Computed values

compound	space group	theory	remark	energy relative to the P4/nmm ordering with 100% unlike pairs [meV atom⁻¹]
WMoO6	P4mm	DFT-HSE06	doubtful: it includes the strain energy of another functional's geometry	-2.257